Computed values

compound  symmetry  lab value  method  remark  formation energy [eV per atom]
LaTi$_2$BiO$_6$  R32  -  WC  -  -2.7
alpha-Mg3Bi2  P-3m1  formation enthalpy = -36.5 kcal/mol, or -0.317 eV/atom  DFT-PBEsol  -  -0.2
Sc2Ba2CuO6  I4/mmm  -  vdW-DF-C09  -  -2.7
ordered Sn$_{0.5}$Ge$_{0.25}$Si$_{0.25}$O$_2$  P3  -  SevenNet-l3i5 (machine-learned potential)  -  -1.7
CrWSb$_2$  P$\bar{3}$m1  -  DFT-PBE  -  0.4
B2 ruthenium monosilicide  -  RuSi (phase not stated): formation enthalpy = -15.9 kcal/mol, or -0.345 eV/atom (298 K)  DFT-PBE  -  -0.6
TiZn  P$\bar{6}$m2  -  PW91  doubtful: it includes the strain energy of another functional's geometry  0.0
LiAlCr4S8  F-43m  -  MACE-MPA-0 (machine-learned potential)  -  -0.9